{"compound": "TaS2H", "space_group": "No. 160", "system": "V_Ta[0] defect, 28-atom cell, from the pure elements", "method": "MS-B86bl", "remark": "doubtful: it includes the strain energy of another functional's geometry", "formation enthalpy [eV]": 9.58}
{"compound": "Ti4SnBiN2", "space_group": "P-6m2", "system": "neutral N vacancy, 32-atom cell, from the pure elements", "method": "SevenNet-l3i5 (machine-learned potential)", "formation enthalpy [eV]": 3.83}
{"compound": "Hf2Si", "space_group": "No. 140", "system": "Cu_Hf defect, 25% Cu", "method": "r2SCAN+SOC", "DOS within ~0.4 eV of EF [states/eV per atom]": 0.657}
{"compound": "MgPt5P", "space_group": "No. 123", "system": "C_P defect, 1 in 4", "method": "LDA", "DOS within ~0.4 eV of EF [states/eV per atom]": 0.484}
{"compound": "Ga2NAs", "space_group": "Pm", "system": "neutral As-on-N antisite (site 2 of 3), 24-atom cell, from the pure elements", "method": "HSE06", "remark": "doubtful: it includes the strain energy of another functional's geometry", "formation enthalpy [eV]": -0.88}
{"compound": "Ca2Au3Bi", "space_group": "No. 191", "system": "Na_Ca defect (next to 12 Au and 2 Ca), 1 in 12", "method": "r2SCAN", "lattice constant a [angstrom]": 9.650, "c-axis length [angstrom]": 3.597, "average distance from the dopant site to its 14 nearest neighbors [angstrom]": 3.331, "relative change in volume per atom [%]": 0.165}
{"compound": "Ag2CdSiSe2Te2", "space_group": "Fmm2", "system": "As substituting for Te, 1 in 8", "method": "PBEsol", "energy of substitution [eV]": 0.63}
{"compound": "HfNiAuAl", "space_group": "P-3m1", "system": "(10-10) surface, 11.0 Å film", "method": "r2SCAN", "DOS within ~0.2 eV of EF [states/eV per atom]": 0.578}
{"compound": "(010) W7Ag surface", "space_group": "No. 65", "system": "4.4 Å film", "method": "MACE-MPA-0 (machine-learned potential)", "surface energy per unit area [J/m²]": 2.61}
{"compound": "In6Ga2PtO8", "space_group": "Fm-3m", "method": "r2SCAN", "calculated band gap [eV]": 0.99}
{"compound": "Sr2MnReSi2", "space_group": "P-4m2", "method": "r2SCAN", "magnetic moment [μ_B/atom]": 0.49}
{"compound": "InGe", "space_group": "No. 123", "method": "PBEsol", "DOS within ~0.4 eV of EF [states/eV per atom]": 0.470}
{"compound": "Nb5SiAs2", "space_group": "No. 15", "method": "rev-vdW-DF2", "DOS within ~0.4 eV of EF [states/eV per atom]": 0.565}
{"compound": "ZnInAsTe", "space_group": "R3m", "system": "(11-20) surface, 10.7 Å film", "method": "LDA", "ionization potential [eV]": 5.16}
{"compound": "(100) LaAuGaAl2 surface", "space_group": "No. 44", "system": "4.3 Å film", "method": "HSE06", "remark": "doubtful: it includes the strain energy of another functional's geometry", "surface energy per unit area [J/m²]": 1.22}
{"compound": "Y3PSe2", "space_group": "No. 164", "method": "PBEsol", "DOS within ~0.2 eV of EF [states/eV per atom]": 0.385, "G_VRH [GPa]": 50.48, "polycrystalline Young's modulus (Hill) [GPa]": 127.0, "single-crystal elastic constant C11 [GPa]": 153.6, "single-crystal elastic constant C12 [GPa]": 44.68, "single-crystal elastic constant C13 [GPa]": 66.04}
{"compound": "Ti2NbC2N", "space_group": "No. 107", "system": "V_Ti[0] defect (next to 2 C and 4 N), 30-atom cell, from the pure elements", "method": "PET-OMat-S (machine-learned potential)", "formation enthalpy [eV]": 4.46}
{"compound": "MgGaNO", "space_group": "Pca21", "system": "(100) surface, 8.4 Å film", "method": "r2SCAN+SOC", "remark": "doubtful: it includes the strain energy of another functional's geometry", "surface energy per unit area [J/m²]": 1.66}
{"compound": "HfZrVS6", "space_group": "R3", "method": "HSE06+D3(BJ)", "maximum atom-resolved spin moment [Bohr magnetons]": 1.069}
{"compound": "MnFe4Al3", "space_group": "No. 123", "method": "PET-OMat-S (machine-learned potential)", "atomic volume [Å³/atom]": 11.6}
{"compound": "Cs2NiCl5", "space_group": "I4mm", "system": "(100) surface, 18.0 Å film", "method": "LDA", "maximum atom-resolved spin moment [Bohr magnetons]": 0.659}
{"compound": "β-Mn-type Mo3Al2C", "method": "HSEsol", "DOS within ~0.4 eV of EF [states/eV per atom]": 0.478}
{"compound": "V6Ga2CN", "space_group": "No. 12", "method": "SevenNet-l3i5 (machine-learned potential)", "G_VRH [GPa]": 66.43, "polycrystalline Young's modulus (Hill) [GPa]": 177.6, "Γ-point frequency of the computational cell's topmost phonon branch [cm-1]": 672.2, "excess enthalpy over a mechanical mixture of Cmcm V3GaC and Cmcm V3GaN [meV atom⁻¹]": -3.078, "ν (Hill average)": 0.337, "longitudinal sound velocity vl (polycrystalline) [km/s]": 6.460}
{"compound": "(110) Ir5CoAl4 surface", "space_group": "No. 123", "system": "8.4 Å film", "method": "PBEsol", "DOS within ~0.2 eV of EF [states/eV per atom]": 0.714, "spin polarisation in the vicinity of the Fermi level [%]": -23.25, "maximum atom-resolved spin moment [Bohr magnetons]": 1.954}